Na2 O2 Pd1 (R-3m, no. 166) by SevenNet-0 (machine-learned potential) (remark: doubtful: it relaxed to a cell whose proportions differ from the given one's by over 8%) -> lowest optical phonon at the zone centre (negative if imaginary) -175.4 cm⁻¹
TiTaZn2 (P4/mmm) by DFT (PBEsol) -> lowest optical phonon at the zone centre (negative if imaginary) 125.6 cm⁻¹
AlB7N8 (P3m1) by DFT (PBEsol) -> lowest optical phonon at the zone centre (negative if imaginary) 127.5 cm⁻¹, mean lattice thermal conductivity at 300 K 265.2 W/(m K), lattice thermal conductivity across the c axis at 300 K 342.1 W/(m K), lattice thermal conductivity along the c axis at 300 K 111.5 W/(m K), mean lattice thermal conductivity at 300 K with a single isotope of each element 352.3 W/(m K)
As2 Mg1 O6 (P-31m, no. 162) by vdW-DF-C09 -> lowest optical phonon at the zone centre (negative if imaginary) 165.8 cm⁻¹
Co1 Fe1 Ga1 V1 (F-43m, no. 216) by DFT (r2SCAN) (remark: doubtful) -> lowest optical phonon at the zone centre (negative if imaginary) 217.7 cm⁻¹
ordered Hf1.5Zr0.5Rh (P4/mmm, no. 123) by PET-MAD-S 1.6 (machine-learned potential) -> lowest optical phonon at the zone centre (negative if imaginary) 57.40 cm⁻¹
gallium(III) arsenide, +1.2% uniaxial strain along [111] by DFT-LDA -> lowest optical phonon at the zone centre (negative if imaginary) 267.5 cm⁻¹
Cu1 Hf1 Ni1 Si2 (I-4m2, no. 119) by DFT (PBEsol) -> lowest optical phonon at the zone centre (negative if imaginary) 135.3 cm⁻¹
Al3 Cu1 Pt1 Rh1 (Pmm2, no. 25) by DFT (PBEsol) -> lowest optical phonon at the zone centre (negative if imaginary) 94.31 cm⁻¹, electron-phonon coupling constant λ 0.421, electrons' mean free path at 300 K 6.789 nm
Ca1 N2 Ti1 (P4/nmm, no. 129), on the lattice of CaHfN2 by DFT (PBEsol) -> lowest optical phonon at the zone centre (negative if imaginary) 27.82 cm⁻¹
Cd1 Mg2 N2 (I4/mmm, no. 139), on the lattice of Mg2ZnN2 by PET-OMat-S (machine-learned potential) -> lowest optical phonon at the zone centre (negative if imaginary) 94.39 cm⁻¹
Ag1 Al1 Se4 Si1 (I-4, no. 82), +1% uniaxial strain along [001] by DFT (PBEsol) -> lowest optical phonon at the zone centre (negative if imaginary) 51.99 cm⁻¹, mean electronic relative permittivity 7.587, long-wavelength refractive index (mean over directions) 2.755, birefringence (extraordinary less ordinary index) -0.027